First-principles data

r2SCAN gives Ir2 Ni3 (space group R-3m, rhombohedral) a m(Ir) of 0.47 Bohr magnetons.